Computed values

SrPtGa2Si (I4mm), at 5 GPa
functional: HLE17
density of electronic states g(E) within roughly 0.2 eV on either side of the Fermi level: 0.362 states/eV per atom